Simulation summary

Task: estimate the LDA on r2SCAN+rVV10 geometries result for a free-standing (101) slab of polar orthorhombic (Pca21) ZrO2 with 8 cation layers (polar axis c, 1×2 cell, with 1 × (O²⁻ added on the positive face and O²⁻ taken off on the negative face) per 74 Å² cell) (remark: not checked against measurements).
Answer: surface energy (mean of both faces) 1.9 J/m2, energy relative to the bulk monoclinic (P21/c) phase 577.2 meV per cation, energy of the crystal that it was cut from relative to the bulk monoclinic (P21/c) phase 40.1 meV per cation, energy change from the bare film (per pair of charges put on the faces, negative if favorable) -1.539 eV and vacuum level at the polarization's positive face minus that at its negative face 0.36 eV

Task: estimate the HSE06 on r2SCAN+rVV10 geometries result for a t-Hf0.5Zr0.5O2 (110) slab in vacuum (P42/nmc, 6 cation layers) (indexed on a 3.6 × 3.6 × 5.2 Å cell, Hf and Zr in alternate planes, with 1 × (O replaced by NH) on each face per 26 Å² cell) (remark: not checked against measurements; it may have no barrier to the lower form; only metastable).
Answer: surface energy (mean of both faces, relative to the crystal and free NH3 and H2O at 0 K) 2.3 J/m2, energy relative to the bulk monoclinic (P21/c) phase and free NH3 and H2O at 0 K 757.0 meV per cation and energy change from the bare film (per O replaced by NH, taking up NH3 and giving off H2O, negative if favorable) 0.829 eV